formula	system	method	remark	result
low-cristobalite SiO2 (101) facet terminated by single silanols at 4.9/nm²	Si atom (in a molecule with no bond to the surface; bonded to O and 3 C) of intact adsorbed SiMe3(OEt), areal coverage of 0.61 per square nanometer	r2SCAN+rVV10	-	Si-O bond distance 1.68 Å; Si-C bond distance 1.86 Å; height above the topmost non-hydrogen atom of the adsorbate-free surface 2.3 Å
Si(111)–OH (one Si–OH bond on each surface Si)	surface Si atom (bonded to O and 3 Si; 1.7 Å below the surface's top heavy atom; one of 9 alike)	r2SCAN+rVV10	an idealized termination	Si-O bond distance 1.67 Å; Si-Si bond distance 2.35 Å